| Crystal | Method | Result |
|---|---|---|
| oxygen on Al(111) | BEEF-vdW (VASP, free layers: 2, k points: 12, layers: 4) | adsorption energy of atomic oxygen at 1/4 monolayer coverage -4.30 eV; oxygen adsorption energy for the coverage step from 1/4 to 1/2 ML -4.62 eV; ΔE_ads(O, 1/2 → 1 ML) -4.89 eV; work function change at 1/4 ML -0.01 eV; perpendicular O vibrational frequency at 1/4 ML 366 1/cm |
| oxygen adsorbed on Pd(111) strained by +7.5% | PET-MAD (a learned potential) | adsorption energy of atomic oxygen at 1/4 monolayer coverage -2.53 eV; oxygen adsorption energy for the coverage step from 1/4 to 1/2 ML -2.05 eV; ΔE_ads(O, 1/2 → 1 ML) -0.957 eV; perpendicular O vibrational frequency at 1/4 ML 367 1/cm |
| oxygen adsorbed on Ir(111) strained by +2.5% | HSE06 (our DFT code) | adsorption energy of atomic oxygen at 1/4 monolayer coverage -1.45 eV; oxygen adsorption energy for the coverage step from 1/4 to 1/2 ML -1.22 eV; ΔE_ads(O, 1/2 → 1 ML) -0.796 eV; work function change at 1/4 ML 0.30 eV |
| O on Cu/Cu/Ni(111) (ε = +1.7%) | the mean of r2SCAN and BEEF-vdW | adsorption energy of atomic oxygen at 1/4 monolayer coverage -1.52 eV; oxygen adsorption energy for the coverage step from 1/4 to 1/2 ML -0.0918 eV; ΔE_ads(O, 1/2 → 1 ML) 1.30 eV; work function change at 1/4 ML 1.08 eV; perpendicular O vibrational frequency at 1/4 ML 479 1/cm; surface–subsurface layer swap energy with adsorbed O 0.00 eV atom⁻¹ |
| oxygen on Cu(111) | BEEF-vdW (VASP, free layers: 2, k points: 12, layers: 5) | adsorption energy of atomic oxygen at 1/4 monolayer coverage -1.55 eV; oxygen adsorption energy for the coverage step from 1/4 to 1/2 ML -0.127 eV; ΔE_ads(O, 1/2 → 1 ML) 1.26 eV; work function change at 1/4 ML 1.1 eV; perpendicular O vibrational frequency at 1/4 ML 441 1/cm |
| oxygen on Ru(0001) at +7% strain | r2SCAN (our DFT code) | adsorption energy of atomic oxygen at 1/4 monolayer coverage -3.25 eV; perpendicular O vibrational frequency at 1/4 ML 410 1/cm |
| oxygen on a monolayer of Re on Pd(111) | r2SCAN (VASP, four layers) | adsorption energy of atomic oxygen at 1/4 monolayer coverage -3.74 eV; oxygen adsorption energy for the coverage step from 1/4 to 1/2 ML -3.51 eV; ΔE_ads(O, 1/2 → 1 ML) -3.16 eV; work function change at 1/4 ML -0.26 eV; perpendicular O vibrational frequency at 1/4 ML 506 1/cm |
| O_ads on Ir(111) covered with one monolayer of V | PET-MAD (a learned potential) | adsorption energy of atomic oxygen at 1/4 monolayer coverage -6.56 eV; oxygen adsorption energy for the coverage step from 1/4 to 1/2 ML -6.24 eV; ΔE_ads(O, 1/2 → 1 ML) -5.22 eV; perpendicular O vibrational frequency at 1/4 ML 512 1/cm |
| oxygen chemisorbed on a one-atom-thick tungsten overlayer on iridium on the (111) face of platinum at +0.6 percent strain | r2SCAN (VASP, four layers) | adsorption energy of atomic oxygen at 1/4 monolayer coverage -4.44 eV; work function change at 1/4 ML -0.37 eV |